rSCAN run on B1 LaSb, under biaxial strain of -1% in the (001) plane (remark: doubtful) finished: density of states within about 0.2 eV of the Fermi level = 0.088 states/eV per atom
DFT (LDA) run on ordered TaGa0.5Al0.5 (#47), -2.25% biaxial (001) strain at constant perpendicular cell length finished: density of states within about 0.2 eV of the Fermi level = 0.388 states/eV per atom, mean Fermi velocity = 5.769 10⁵ m/s
PBE+rVV10L run on Co2FeAl (#225), +1% [001] uniaxial strain (remark: doubtful) finished: density of states within about 0.2 eV of the Fermi level = 0.255 states/eV per atom, spin polarisation near the Fermi level = 69.21 %
LDA+SOC run on KAs2 (Fd-3m) (remark: doubtful) finished: density of states within about 0.2 eV of the Fermi level = 0.738 states/eV per atom
PBEsol+D3(BJ) run on AuCu3Sn4 (#164) finished: density of states within about 0.2 eV of the Fermi level = 0.351 states/eV per atom
AM05 run on Sr2TiNbO6 (#123) finished: density of states within about 0.2 eV of the Fermi level = 0.187 states/eV per atom
DFT-r2SCAN run on Ti6GaSb (#187), pressurized to 5 GPa finished: density of states within about 0.2 eV of the Fermi level = 0.904 states/eV per atom
DFT (LDA) run on MoReSe4, isolated sheet, biaxial strain ε_∥ = +0.5% finished: density of states within about 0.2 eV of the Fermi level = 0.425 states/eV per atom, energy relative to the unstrained cell = 0.432 meV/atom, mean in-plane stress, positive in tension = 0.612 N/m
DFT-PBE run on Na2VOsO6 (R-3m), on the lattice of Na2NbOsO6 finished: density of states within about 0.2 eV of the Fermi level = 0.370 states/eV per atom
PBE+D3(BJ) run on InBNBi (#8), in the unit cell of InBNSb finished: density of states within about 0.2 eV of the Fermi level = 0.324 states/eV per atom, mean Fermi velocity = 7.265 10⁵ m/s
DFT (LDA) run on Fe4Co (#69), +2% [010] uniaxial strain finished: density of states within about 0.2 eV of the Fermi level = 0.647 states/eV per atom, spin polarisation near the Fermi level = -29.45 %, largest spin moment on one atom = 2.614 μB
DFT (LDA) run on Ni3Cu3Sn2 (#187), +1.5% shear, axes [11-20] and [1-100] finished: density of states within about 0.2 eV of the Fermi level = 0.515 states/eV per atom, energy relative to the unstrained cell = 0.513 meV/atom, shear stress = 0.791 GPa